Simulation summary

Task: estimate the LAK on r²SCAN geometries result for an O atom (bonded to 3 In and 1 Zn; 3.90 Å from the defect) at an O vacancy (charge +2; the missing O was bonded to 3 In; nearest metals In at 2.3 Å, In at 2.5 Å, In at 2.7 Å, Ga at 3.2 Å and Ga at 3.6 Å) in low-density a-InGaZnO4 model with ρ = 4.75 g·cm⁻³ (remark: such values missed their lab check; a learned potential made the glass).
Answer: oxygen-17 quadrupolar coupling C_Q 2.45 MHz